Simulation summary

We ran LAK on r²SCAN geometries on an O atom (bonded to 1 In and 2 Ga; to 2 In, 1 Ga and 1 Zn without the defect; 2.85 Å from the defect) at an O vacancy holding two H (charge +2; as one H on metal and a hydroxyl; the missing O was bonded to 2 In and 2 Zn; nearest metals Zn at 1.9 Å, Zn at 2.0 Å, In at 2.3 Å, In at 2.7 Å and Ga at 3.5 Å) in InGaZnO4 in a low-density amorphous state at 5.24 g/cm³ (remark: such values missed their lab check; a learned potential made the glass) and found that its ¹⁷O quadrupolar coupling constant C_Q is 5.46 MHz.